compound & space group & theory & remark & TO phonon at Γ [cm⁻¹] & measured \\
\hline
double perovskite cesium sodium iron chloride & - & RPBE & the highest polar mode's & 198 & - \\
cubic perovskite potassium trifluorocobaltate(II) & - & BEEF-vdW & the highest polar mode's & 355 & - \\
rhombohedral CrSc$_3$O$_6$ & R-3 & PBE0 & the highest polar mode's & 644 & - \\
zinc-blende copper monochloride & - & PBE+D3 & - & 161 & zone-centre TO phonon = 172 cm⁻¹ (zincblende) \\